| Crystal | Symmetry | Theory | Average nearest-neighbor distance around Bi (CN = 6) [Å] | Average nearest-neighbor distance around Sb (CN = 6) [Å] |
|---|---|---|---|---|
| LiBi7SbInTe14 | Pm | PBE+D3(BJ) | 3.151 | 3.100 |